First-principles data

Q: What does PBEsol (partly with r2SCAN force constants) + T-matrix and Boltzmann transport give for the point defect Pb_In in GaInO₄Zn (R3m) (modeled as ordered, q = +1 defects at 1E20/cm³, no phonon scattering by electrons or holes) (remark: the same calculation in r2SCAN missed its lab check on dopants that give free carriers; the defect's scattering is probably a little low; the real, disordered material conducts heat much less well)?
A: The average phonon-defect relaxation rate 1/τ at 0.5 THz, force-constant change only is 0.0037 ns⁻¹, the average phonon-defect relaxation rate 1/τ at 1 THz, force-constant change only is 0.050 ns⁻¹, the average phonon-defect relaxation rate 1/τ at 1.5 THz, force-constant change only is 0.24 ns⁻¹, the average phonon-defect relaxation rate 1/τ at 2 THz, force-constant change only is 0.68 ns⁻¹, the average phonon-defect relaxation rate 1/τ at 3 THz, force-constant change only is 10 ns⁻¹ and the average phonon-defect relaxation rate 1/τ at 4 THz, force-constant change only is 21 ns⁻¹.

Q: What does PBEsol (partly with r2SCAN force constants) + T-matrix and Boltzmann transport give for the point defect Clᵢ in cubic AsB (F4̄3m) (charge state +1, free-carrier scattering neglected, defect concentration 1 × 10²⁰ cm⁻³) (remark: the same calculation in r2SCAN missed its lab check on dopants that give free carriers; from a small supercell, whose images affect the defect strongly; rough, as an atom is too loosely held to be harmonic)?
A: The average phonon-defect relaxation rate 1/τ at 1.5 THz, force-constant change only is 0.45 ns⁻¹, the average phonon-defect relaxation rate 1/τ at 2 THz, force-constant change only is 2.8 ns⁻¹, the average phonon-defect relaxation rate 1/τ at 3 THz, force-constant change only is 77 ns⁻¹, the average phonon-defect relaxation rate 1/τ at 4 THz, force-constant change only is 54 ns⁻¹, the average phonon-defect relaxation rate 1/τ at 6 THz, force-constant change only is 60 ns⁻¹ and the average phonon-defect relaxation rate 1/τ at 8 THz, force-constant change only is 72 ns⁻¹.